Simulation summary

Crystal; Symmetry; System; Method; Result
monoclinic Y6CSe3S2(010) surface; C2/m, no. 12; film 11.6 angstroms in thickness; SCAN+rVV10; vacuum work function 2.8 eV
rhombohedral CaHgBr2(11-20) surface; R-3m, no. 166; film 6.2 angstroms in thickness; MS-PBEl; IP 5.4 eV
tetragonal La5Ag2In; I4/mcm, no. 140; -; r²SCAN; density of states within about 0.4 eV of the Fermi energy 1.218 states/eV per atom
tetragonal LaMo2Si2C; P4/mmm, no. 123; Ge atom occupying a Si lattice site, site fraction 1/8; r²SCAN; density of states within about 0.4 eV of the Fermi energy 0.471 states/eV per atom